Compound	Theory	Interface energy [J/m²]
Nb6C5 on O-terminated diamond(110)	DFT-r2SCAN	0.37
GdB2 on AlN(0001)	DFT-r2SCAN	1.65
TiGe2 on AlGaSb2(001)	DFT-r2SCAN	1.08
3C-SiC(110) with an Y5Sn3 overlayer	DFT-r2SCAN	1.86